First-principles data

| formula | system | method | remark | O 1s binding energy shift without final-state effects, relative to the O average in the defect-free film [eV] | initial-state O 1s core-level binding energy shift relative to the same atom in the defect-free structure [eV] |
|---|---|---|---|---|---|
| low-density amorphous InGaZnO4 (5.53 g/cm³) | O atom (bonded to 2 In and 1 Ga; 3.05 Å from the defect) at interstitial H (charge -1; as a hydroxyl; nearest metals Ga at 2.6 Å, Ga at 2.7 Å, Zn at 2.8 Å, In at 2.9 Å and In at 3.0 Å) | r²SCAN | not checked against measurements; a learned potential made the glass; metals trap two of the electrons, and in HSE06 such forms are almost never as stable as charge +1; includes a lasting rearrangement of the glass; without the cell's charged background, about 0.2 eV higher per unit of positive charge; with the core hole its sign may differ | 0.10 | -0.02 |
| amorphous indium gallium zinc oxide with an atomic ratio of In:Ga:Zn = 2:3:1 | O atom (bonded to 3 Ga and 1 Zn; 3.66 Å from the defect) at interstitial H (charge -1; as a hydroxyl; nearest metals Zn at 2.5 Å, Ga at 2.6 Å, In at 2.8 Å, In at 2.9 Å and In at 3.0 Å) | r²SCAN | not checked against measurements; a learned potential made the glass; metals trap two of the electrons, and in HSE06 such forms are almost never as stable as charge +1; includes a lasting rearrangement of the glass; without the cell's charged background, about 0.2 eV higher per unit of positive charge; with the core hole its sign may differ | 0.20 | 0.04 |